compound, symmetry, case, functional, remark, ²⁹Si isotropic hyperfine coupling constant [MHz], anisotropic HF interaction constant b for ²⁹Si (defined by A∥ = a + 2b) [MHz]
4H-SiC, -, "vacant carbon site, 4H polytype, charge +1, spin 1/2, on the quasi-cubic site of C, about Cs symmetry, nucleus: Si with 3 C at 1.86 to 1.91 Å, 3.04 Å from the atom with the most spin", r2SCAN on HSE06 geometries, the isotropic part lacks core polarization, -112, -13.8
diamond cubic Si, #227, "fluorine-carbon pair (Fᵢ–Cᵢ), charge 0, spin 1/2, about Cs symmetry, nucleus: Si with 4 Si at 2.32 to 2.36 Å, 3.29 Å from the atom with the most spin, mean of 2 alike", PBEsol on HSE06 geometries, sensitive to the k-mesh; the isotropic part lacks core polarization, -19.3, -4.05
α-quartz SiO₂, #154, "substitutional aluminum impurity at the silicon site, charge +1, spin 1, about C2 symmetry, nucleus: Si with 4 O at 1.59 to 1.69 Å, 1.69 Å from the atom with the most spin, mean of 2 alike", DD-PBE0 on HSE06 geometries, "HSE06, which gave the structure, may spread the hole too far; the isotropic part lacks core polarization", 15.0, 0.40
β-Si₃N₄, -, "phosphorus-phosphorus pair (P(Si)–P(Si)), charge +1, spin 1/2, about C1 symmetry, nucleus: Si with 4 N at 1.72 to 1.73 Å, 2.89 Å from the atom with the most spin", DD-PBE0 on HSE06 geometries, this charge is never the stable one; the isotropic part lacks core polarization, -73.8, -4.97
N2 O1 Si2, #36, "vacancy-vacancy pair (Va(Si)–Va(O)), charge -1, spin 1/2, about C1 symmetry, nucleus: Si with 1 O at 1.63 Å and 3 N at 1.69 to 1.76 Å, 1.69 Å from the atom with the most spin", HSE06, the isotropic part lacks core polarization, 32.2, -2.30
zinc-blende SiGe, F-43m, "interstitial B, an ordered alloy, charge 0, spin 1/2, about Cs symmetry, nucleus: Si with 4 Ge at 2.32 to 2.41 Å, 2.32 Å from the atom with the most spin, mean of 2 alike", r2SCAN on HSE06 geometries, this charge is never the stable one; the isotropic part lacks core polarization, -22.8, -1.68